strontium rhodium phosphide (SrRh4P3) (P4/mmm) by DFT-HSE06 -> theoretical bandgap energy 0.00 eV